Simulation summary

Cs3CdH5 (I4/mcm), electrons by HSE06 + spin-orbit coupling -> Seebeck coefficient (1e+18 cm⁻³ doping, 600 K) -656 μV/K, Seebeck coefficient (1e+19 cm⁻³ doping, 600 K) -458 μV/K, Seebeck coefficient (1e+20 cm⁻³ doping, 600 K) -263 μV/K, Seebeck coefficient (1e+21 cm⁻³ doping, 600 K) -97 μV/K
K2Fe(PO4)2 (No. 147) by r2SCAN + spin-orbit coupling -> m_orb(Fe) for M ∥ [0.27 1 −0.50] 0.004 μ_B, m_orb(Fe) for M ∥ [1 0.74 0.26] 0.011 μ_B